{"compound": "tungsten dioxide (WO2)", "space_group": "No. 139", "method": "BEEF-vdW", "formation enthalpy [eV per atom]": -1.34, "lab value": "WO2 (P21/c): formation enthalpy = -570 kJ/mol (298 K)"}
{"compound": "Sr2N2H", "space_group": "C2/c", "method": "HSE06", "formation enthalpy [eV per atom]": -0.47}
{"compound": "BeZnSe2", "space_group": "I-42d", "method": "SCAN", "remark": "doubtful: it includes the strain energy of another functional's geometry", "formation enthalpy [eV per atom]": -0.85}
{"compound": "CsK2Tl3I6", "space_group": "Cm", "method": "LDA", "formation enthalpy [eV per atom]": -1.32}
{"compound": "Pb4Zn2SeTe5", "space_group": "P3m1", "method": "r2SCAN", "remark": "doubtful: this method may have relaxed the cell to another structure than the given one", "formation enthalpy [eV per atom]": -0.42}
{"compound": "PdV", "space_group": "No. 221", "method": "RPA@PBEsol", "remark": "doubtful: it includes the strain energy of another functional's geometry", "formation enthalpy [eV per atom]": -0.06}
{"compound": "CaGeIr2Ti", "space_group": "No. 119", "method": "optPBE-vdW", "formation enthalpy [eV per atom]": -0.72}
{"compound": "SrPtAl2Si", "space_group": "I4mm", "method": "HSE06", "remark": "doubtful: it includes the strain energy of another functional's geometry", "formation enthalpy [eV per atom]": -0.84}
{"compound": "ZrRuNiIn", "space_group": "F-43m", "method": "optB88-vdW", "formation enthalpy [eV per atom]": -0.36}
{"compound": "Al2Te5", "space_group": "Cmc21", "method": "PET-OMat-S+D3(BJ) (machine-learned potential)", "formation enthalpy [eV per atom]": -0.27}
{"compound": "Mg3Rh4ZnZr4", "space_group": "No. 107", "method": "HSE06", "formation enthalpy [eV per atom]": -0.65}
{"compound": "As4CdMg4Zn", "space_group": "No. 8", "method": "r2SCAN", "formation enthalpy [eV per atom]": -0.51}